Computed values

## Ca5Ge2P6 (Pbam)
r²SCAN results
avg. Bader vol. (Ca): 13.8 Å³
avg. Bader vol. (Ge): 17.1 Å³
avg. Bader vol. (P): 31.3 Å³